- delafossite PdCoO₂, -4.5% uniaxial strain along [1-100]: DFT-PBEsol mean Fermi velocity 4.836 10⁵ m/s, energy relative to the unstrained cell 17.06 meV/atom, uniaxial stress, positive in tension -11.98 GPa
- WMo₂N₃ (space group P6̄m2): RPBE (remark: doubtful: the average over energy may be far from the value at the Fermi level itself, and can even change the other way) density of states within about 0.4 eV of the Fermi level 0.458 states/eV per atom